Computed values

* HfF4(100) with one added HfF4 unit, reaction Hf* + 4 F* + 4 HBr(g) → HfBr4(g) + 4 HF(g) at the added Hf atom (originally bonded to 6 F), periodic surface cell, 1.52 nm² in area: rev-vdW-DF2//r2SCAN+rVV10 (remark: r2SCAN+rVV10 missed its lab check on which materials etch) ΔE_rxn per atom removed (overall reaction) 2.26 eV
* fivefold site of ScF3(100), reaction Sc* + 3 F* + CH3CN(g) → Sc vacancy + ScF3(CH3CN)(g) at a top Sc atom (originally bonded to 5 F), periodic surface cell, 1.62 nm² in area: ωB97M-V//r2SCAN+rVV10 (remark: not checked against measurements; includes a rearrangement of the surface; the vacancy's form may be peculiar to r2SCAN+rVV10) ΔE_rxn per atom removed (overall reaction) 4.19 eV
* periodic bulk crystal of CdF2 (Fm-3m), etch reaction CdF2(s) + H2(g) → CdHF(g) + HF(g): RPBE//r2SCAN+rVV10 (remark: only r2SCAN+rVV10 has a lab check's verdict) ΔE_rxn per atom removed (overall reaction) 1.43 eV
* periodic bulk crystal of LaCl3 (P63/m), etch reaction LaCl3(s) + en(g) → LaCl3(en)(g) (en = ethylenediamine): rev-vdW-DF2//r2SCAN+rVV10 (remark: only r2SCAN+rVV10 has a lab check's verdict) ΔE_rxn per atom removed (overall reaction) 1.19 eV
* bulk ZrF4 (C2/c), etch reaction ZrF4(s) + NMe3(g) → ZrF4(NMe3)(g): rev-vdW-DF2//r2SCAN+rVV10 (remark: only r2SCAN+rVV10 has a lab check's verdict) ΔE_rxn per atom removed (overall reaction) 0.83 eV
* (110) surface of α-PdCl2, reaction Pd* + 2 Cl* + 2 PMe3(g) → Pd vacancy + PdCl2(PMe3)2(g) at a top Pd atom (originally bonded to 4 Cl), periodic surface cell, 1.55 nm² in area: HSE06-D3(BJ)//r2SCAN+rVV10 (remark: not checked against measurements) ΔE_rxn per atom removed (overall reaction) 0.44 eV
* fluorinated α-Al2O3(0001), θ(F) = 10.2 nm⁻², reaction Al* + 3 F* + SiCl4(g) → Al vacancy + AlF2Cl(g) + SiFCl3(g) at a top Al atom (originally bonded to 3 F and 3 O), for a reconstructed variant of the surface, lateral cell area 1.37 nm²: RPBE//r2SCAN+rVV10 (remark: r2SCAN+rVV10 missed its lab check on which materials etch; the surface has many rebuilt forms, and lower ones may exist) ΔE_rxn per atom removed (overall reaction) 2.51 eV
* F-covered monoclinic HfO2(-111), 18.3 F atoms/nm², reaction Hf* + 4 F* + iPrOH(g) → Hf vacancy + HfF3(OiPr)(g) + HF(g) at a top Hf atom (originally bonded to 6 F; already out on the surface, 6.3 Å from its lattice site), for a reconstructed variant of the surface, lateral cell area 1.31 nm²: RPBE//r2SCAN+rVV10 (remark: r2SCAN+rVV10 missed its lab check on which materials etch; the surface has many rebuilt forms, and lower ones may exist; the surface is metastable, as it has a lower form) ΔE_rxn per atom removed (overall reaction) 1.31 eV